Simulation summary

When rhombohedral Al2 Cu1 Ti1 in R3m, #160 is calculated with DFT-r2SCAN, the ρ_0 × λ (∥ c) is 73.75 10⁻¹⁶ Ω m².

We ran DFT-r2SCAN on hexagonal Al1 B2 in P6/mmm, #191 and found that its ρ_0 × λ (∥ c) is 6.733 10⁻¹⁶ Ω m².